Formula & Symmetry & Theory & Result & experiment \\
\hline
ilmenite NaSbO$_{3}$ & R$\bar{3}$, #148 & r²SCAN & hole mass in the heaviest direction 11.94 mₑ; holes' distance to the next band at their edge 0.14 eV; least vertical distance from the electrons' band to the next, near its edge 3.19 eV; holes' least distance to the next band, among the states near their edge 0.00 eV & - \\
BiInSe$_{2}$S & R3m, #160 & HSE06 with spin-orbit coupling & share of the conduction edge's spins on one axis in HSE06 50 %; spin splitting at the conduction edge in HSE06 113 meV; band gap with spin-orbit coupling in HSE06 0.55 eV; share of the valence edge's spins on one axis in HSE06 50 %; spin splitting at the valence edge in HSE06 140 meV; Rashba coefficient of the conduction edge in HSE06 1.62 eV Å & - \\
Sn2TeI2 & R-3m & DD-r²SCANH with spin-orbit coupling & calculated band gap 1.1 eV & - \\
BiAsF$_{6}$ & R3, #146 & vdW-DF-cx & depth of the polar well 47.7 meV per atom; barrier to reversing the polarisation 47.7 meV per atom & - \\
Sc$_{2}$Tc$_{3}$Ru & R$\bar{3}$m, #166 & r²SCAN & energy of formation -0.3 eV/atom & - \\
Li$_{4}$TiGe$_{3}$B$_{4}$O$_{16}$ & P2, #3 & r²SCAN & volume 10 Å³/atom & - \\
KFeSe2 & C2/c & r²SCAN+rVV10, averaged at 300 K & mean hole mass 1.12 mₑ & - \\
LiInP2O7 & P21 & r²SCAN & volume 13 Å³/atom & - \\
BeHCl & I212121 & r²SCAN & calculated band gap 6.4 eV & - \\
Mg$_{3}$In & P6$_{3}$/mmc, #194 & r²SCAN & calculated band gap 0.0 eV & Mg3In (AuCu3 type, Pm-3m): band gap 0 eV (a metal, no gap) \\
AgSe$_{2}$ & Pa$\bar{3}$, #205 & isotropic Eliashberg theory in PBEsol & superconducting temperature by isotropic Eliashberg theory 2.5 K & - \\
RaCd2As2 & I4/mmm & r²SCAN, averaged at 300 K & mean hole mass 0.21 mₑ & - \\
Fe$_{3}$Ni$_{2}$B$_{4}$ & Immm, #71 & a learned potential, quasi-harmonic to first order, on a structure that the potential relaxed and DFT didn't & mean linear thermal expansion at 300 K by a learned potential 8.9 10⁻⁶/K; mean linear thermal expansion from 300 to 1000 K by a learned potential 10.5 10⁻⁶/K; mean Grüneisen parameter at 300 K by a learned potential 1.48; thermal pressure coefficient at 300 K by a learned potential 5.31 MPa/K; thermal expansion along a at 300 K by a learned potential 7.3 10⁻⁶/K; thermal expansion along b at 300 K by a learned potential 7.3 10⁻⁶/K & - \\
MgScAl3SiN6 & P21 & r²SCAN & largest coupling of a longitudinal thickness vibration 13.2 %; largest longitudinal piezoelectric strain coefficient 11.2 pC/N; largest longitudinal piezoelectric stress coefficient 2.20 C/m²; largest transverse coefficient e31,f of a clamped film 1.80 C/m²; largest longitudinal piezoelectric voltage coefficient 78.5 mV m/N; largest harvesting figure e31,f²/ε 25.1 GPa & - \\
K$_{3}$BaMgSn & Cmcm, #63 & r²SCAN & volume 56 Å³/atom & - \\
PNCl$_{2}$ & Cmc2$_{1}$, #36 & r²SCAN+rVV10 & density 2.12 g/cm³; energy above competing phases 6 meV/atom; cohesive energy 3.51 eV/atom & PNCl2 (monoclinic): density 1.99 g/cm³ \\